{"compound": "rhombohedral Ge3Te4", "space_group": "R-3m", "method": "DFT (LDA)", "remark": "doubtful: it includes the strain energy of another functional's geometry", "enthalpy of formation [eV atom⁻¹]": -0.05}